Computed values

## Na2SnGeCl6 (space group R3), -1.5% uniaxial strain along [1-100], other dimensions held
PBEsol0 results
calculated bandgap: 5.17 eV

## AlVO4 (space group F-43m)
DFT-r2SCAN results
lowest q = 0 optical phonon frequency ν_opt (minus sign if imaginary): -25.01 cm-1

## monoclinic C2ZnN2S2 (space group P21/c)
MACE-MPA-0+D3(BJ) (machine-learned potential) results
volume per atom: 18.1 Å³/atom

## tetragonal MnGaGe (space group P4/nmm)
DFT-r2SCAN results
density of states N(E) averaged over approximately EF ± 0.2 eV: 0.507 states/eV per atom
DOS spin polarization near EF: -24.04 %
largest local spin magnetic moment μ_spin: 3.317 μB
expt.: ordered moment 1.66 μB (Cu2Sb type, for Mn, M(I) site)

## cubic CuPbSb (space group P213)
DFT-HSE06 results
calculated bandgap: 0.00 eV

## tetragonal CoPtSi4 (space group P4/mmm)
BEEF-vdW results
volume per atom: 14.5 Å³/atom

## tetragonal Ga2AlP2As (space group I-4m2)
DFT-r2SCAN results
E_form: -0.57 eV atom⁻¹

## tetragonal Y2O2Te (space group I4/mmm), at 2.5 GPa
DFT-PBEsol results
remark: without LO-TO splitting
highest-frequency Γ mode without LO–TO splitting: 531 cm-1

## α-Sn (space group Fd-3m), +2.4% biaxial strain in the (001) plane, other dimensions held
DFT-r2SCAN results
density of states N(E) averaged over approximately EF ± 0.2 eV: 0.051 states/eV per atom
total energy per atom referenced to zero strain: 11.66 meV/atom
mean in-plane stress σ∥ (positive = tensile): 2.070 GPa

## orthorhombic Pt2InZn (space group Pmmm)
DFT-HSE06 results
remark: without LO-TO splitting
highest-frequency Γ mode without LO–TO splitting: 200 cm-1

## tetragonal Rb2CdF2Cl2 (space group I4/mmm)
WC results
remark: without LO-TO splitting
highest-frequency Γ mode without LO–TO splitting: 329 cm-1

## trigonal SnTi2Te6 (space group P-31m)
DFT (LDA) results
E_form: -0.47 eV atom⁻¹